Calculated properties

When a neutral O vacancy (next to 6 Zn) in MgZn3O4 [Pm-3m] (32-atom cell, from the pure elements) is calculated with PBE, the defect formation energy is 3.85 eV.

When monoclinic SnZn2GeO6 [C2/m] is calculated with PBEsol, the average electron effective mass is 0.22 mₑ.